{"compound": "α-cristobalite SiO2(101) with 4.9 single silanols per nm²", "system": "gain peak (mostly the Si-O stretch of O bonded to Al and Si) in the infrared difference spectrum (after less before, reacting groups only, field normal to the surface, 20 cm-1 line width) of the step O-SiMe3* + AlMe3 → O-AlMe2* + SiMe4 (earlier: SiMe3(NMe2) binds at O-H and loses NMe2 as HNMe2), 1.6 nm² cell", "method": "r²SCAN+rVV10", "remark": "not checked against measurements; the product may have lower forms", "gain in integrated IR intensity per cell, taken as that of one line of matching height [km/mol]": 5.6}